DFT results

## Cu5Mo (P-62m), lattice parameters set to MoNi5 values
DFT-LDA results
near-Fermi-level density of states (DOS, window half-width ≈ 0.2 eV): 0.424 states/eV per atom

## Mg2Y2O5 (P63/mmc), on the lattice of Mg2Sc2O5
DFT (PBEsol) results
conduction-band effective mass: 0.57 m_0

## Ni3CuS4 (P-43m)
r2SCAN meta-GGA results
mean atomic volume: 16 Å³ per atom

## BiGaIn6 (P4/mmm)
DFT (PBEsol) results
near-Fermi-level density of states (DOS, window half-width ≈ 0.2 eV): 0.465 states/eV per atom

## Hf2Te3OCl4 (Cm)
r2SCAN-L results
remark: doubtful: it includes the strain energy of another functional's geometry
heat of formation: -1.6 eV/atom

## PdBaS2 (Cmcm), biaxially strained by -3% in the (001) plane
DFT-LDA results
remark: doubtful
conduction-band effective mass: 0.49 m_0

## ZnAg2Au3 (Cmmm)
PET-MAD-S 1.6 (machine-learned potential) results
remark: without LO-TO splitting
highest-frequency Γ mode without LO–TO splitting: 176 1/cm

## GeS2 (P63/mmc)
r2SCAN-L results
near-Fermi-level density of states (DOS, window half-width ≈ 0.2 eV): 0.409 states/eV per atom

## Rh2MnYLa (Pmmn)
optPBE-vdW results
near-Fermi-level density of states (DOS, window half-width ≈ 0.4 eV): 0.835 states/eV per atom
electron spin polarization in an energy window around EF: -25.40 %
largest single-site spin moment (m_max): 3.547 μB

## BiInCs2I6 (R-3)
MACE-MPA-0 (machine-learned potential) results
mean atomic volume: 52 Å³ per atom

## Nb6Si2BC (C2/m), lattice parameters set to Zr6Si2BC values
vdW-DF-cx results
near-Fermi-level density of states (DOS, window half-width ≈ 0.2 eV): 0.556 states/eV per atom

## C5H4N2O2 (P21/m), -3% uniaxial strain along [010], other dimensions held
r2SCAN+D3(BJ) results
strain energy per atom: 0.733 meV atom⁻¹
uniaxial stress σ (positive in tension): -0.851 GPa